Within ωB97X-D3(BJ), the gas-phase reaction WOF3I + HI → WOF2I2 + HF is found to have a d(W–I) of the new bond in the first product of 2.62 Å, a W-I Mayer BO (bond formed, product 1) of 1.09, a partial atomic charge (Hirshfeld) on W in product 1 of 0.71 e, a length of the newly formed H–F bond in the second product of 0.93 Å and a BO_Mayer(H–F) of the new bond in product 2 of 0.97.